| compound | system | method | remark | result |
|---|---|---|---|---|
| SiH2Br* dissociation to SiH2* and Br* on Mo/Si-terminated t-MoSi2(110) | - | optB88-vdW//rev-vdW-DF2 | not checked against measurements | surface reaction energy ΔE, each adsorbate in its own cell -0.44 eV |
| decomposition of adsorbed SiH2OH to adsorbed SiH2 and adsorbed OH on the Ru(10-11) surface | - | r2SCAN+rVV10//rev-vdW-DF2 | not checked against measurements | surface reaction energy ΔE, each adsorbate in its own cell 0.39 eV |
| reaction Pt(MeCp)(CH3)3* + O* → Pt(MeCp)(CH2)(CH3)2* + OH* on Pt(111) | - | rev-vdW-DF2 | this method puts whole depositions too far uphill | surface reaction energy ΔE, each adsorbate in its own cell -1.49 eV |
| CHNH2* → NH2* + CH* over Ni-terminated δ-Ni2Si (100) (b < a < c) | - | RPBE//rev-vdW-DF2 | not checked against measurements | surface reaction energy ΔE, each adsorbate in its own cell -0.20 eV |
| the reaction CH2CHCH2O* → CHCHCH2O* + H* on Co(0001) | - | r2SCAN+rVV10//rev-vdW-DF2 | not checked against measurements | surface reaction energy ΔE, each adsorbate in its own cell 0.24 eV |
| decomposition of adsorbed CHCCHCHCHC to adsorbed CCHCHCHC and adsorbed CH on the Ir(111) surface | - | RPBE//rev-vdW-DF2 | not checked against measurements | surface reaction energy ΔE, each adsorbate in its own cell -0.63 eV |
| MoO(OH)N* → MoON* + OH* on the Mo/N-terminated β-Mo2N(001) surface | - | optB88-vdW//rev-vdW-DF2 | this method puts whole depositions too far uphill | surface reaction energy ΔE, each adsorbate in its own cell 0.69 eV |
| the reaction CH3O* → HCHO* + H* on Al/Sc-terminated Al3Sc(111) | - | r2SCAN+rVV10//rev-vdW-DF2 | not checked against measurements | surface reaction energy ΔE, each adsorbate in its own cell 0.26 eV |
| dissociation of adsorbed CH3CNCH3 into adsorbed CH3NCCH2 and adsorbed H on the Ru/Si-terminated (110) surface of CsCl-type RuSi | - | optB88-vdW//rev-vdW-DF2 | not checked against measurements | surface reaction energy ΔE, each adsorbate in its own cell 0.55 eV |
| non-crystalline SiO2 with 4.1 surface OH groups per square nanometer | reaction O-[C6H12BO2]* + MoO2Cl2 → O-MoOCl2(O[C6H12BO2])* at a full inhibitor layer of pinacolborane (bound by HBpin + H* → BC6H12O2* + H2; 2.8 per nm²), cell footprint 1.45 nm² | r2SCAN+rVV10 | not checked against measurements; one patch of a glass that a learned potential made; the reference layer relaxed to a lower form; the slab has a lower form | reaction energy before product desorption, relative to the separated reactants -0.23 eV |
| reaction AlCpI2* → AlI2* + (Cp)* on Al-terminated Al3Ta(110) | - | r2SCAN+rVV10//rev-vdW-DF2 | this method puts whole depositions too far uphill | surface reaction energy ΔE, each adsorbate in its own cell 0.33 eV |
| surface reaction CH3C(CH3)NC_ads → CH3C(CH2)NC_ads + H_ads on NiSi(111), Ni/Si termination | - | r2SCAN+rVV10//rev-vdW-DF2 | not checked against measurements; the surface itself rearranges | surface reaction energy ΔE, each adsorbate in its own cell -0.48 eV |
| the reaction Mo(CO)* → Mo* + CO* on Si-terminated Mo5Si3(110) | - | rev-vdW-DF2 | this method puts whole depositions too far uphill | surface reaction energy ΔE, each adsorbate in its own cell 0.81 eV |
| reaction Cu(hfac)(vtms)* + H* → Cu(vtms)* + Hhfac* on Al-terminated θ-CuAl2(001) | Hhfac: hexafluoroacetylacetone (enol), hfac: hexafluoroacetylacetonate, vtms: vinyltrimethylsilane, SiC5H12 | rev-vdW-DF2 | this method puts whole depositions too far uphill | surface reaction energy ΔE, each adsorbate in its own cell -0.47 eV |
| reaction TiBr4* + Si* → TiBr3* + SiBr* on Si/Ti-terminated C54-TiSi2(131) (axes a < b < c) | - | rev-vdW-DF2 | this method puts whole depositions too far uphill | surface reaction energy ΔE, each adsorbate in its own cell 0.54 eV |
| the reaction SiH3OH* → SiH2OH* + H* on Si-terminated tetragonal WSi2(112) | - | RPBE//rev-vdW-DF2 | not checked against measurements | surface reaction energy ΔE, each adsorbate in its own cell -0.94 eV |